DFT results

crystal & symmetry & functional & shear modulus [GPa] & Young's modulus [GPa] & Poisson ratio & density [g/cm³] & hydrostatic bulk modulus [GPa] & universal anisotropy index \\
\hline
Ca$_3$Cu$_6$Si$_2$ & Im$\bar{3}$m, #229 & r²SCAN & 46.1 & 116 & 0.26 & 5.08 & 81.1 & 0.04 \\
Ba$_2$BrHO & P3m1, #156 & r²SCAN+rVV10 & 17.9 & 46.6 & 0.30 & 4.76 & 38.9 & 0.67 \\
CuPd2Se4 & Fd-3m & r²SCAN & 24.3 & 66.6 & 0.37 & 6.87 & 86.0 & 0.35 \\
AlGa$_4$Y$_2$Zn$_3$ & P$\bar{4}$m2, #115 & r²SCAN & 51.6 & 129 & 0.25 & 6.23 & 86.0 & 0.05 \\
AgC$_5$Cs$_2$N$_5$S$_5$Zn & Pmn2$_1$, #31 & r²SCAN & 5.7 & 14.7 & 0.30 & 2.80 & 11.7 & 0.24 \\
BiAlSeCl4 & I-4 & r²SCAN+rVV10 & 8.0 & 20.9 & 0.31 & 3.82 & 17.9 & 0.50 \\
Ni$_8$RuTe$_8$ & Fm$\bar{3}$m, #225 & r²SCAN & 46.1 & 119 & 0.30 & 7.68 & 97.5 & 0.06 \\
CuGaLaNi & R3m, #160 & r²SCAN & 32.8 & 87.3 & 0.33 & 7.26 & 85.0 & 0.77 \\
C$_2$GaHf$_3$ & P6$_3$/mmc, #194 & r²SCAN & 130 & 310 & 0.20 & 11.6 & 169 & 0.06 \\
FFeMoO$_4$ & C2/c, #15 & r²SCAN+U & 31.9 & 75.4 & 0.18 & 3.87 & 24.8 & 3.5 \\
CHF$_2$KO$_4$S$_2$ & P2$_1$/c, #14 & r²SCAN+rVV10 & 10.9 & 28.1 & 0.29 & 2.44 & 21.6 & 0.61 \\
AgLaMgPd & R3m, #160 & r²SCAN & 24.3 & 64.8 & 0.33 & 6.82 & 63.5 & 0.10 \\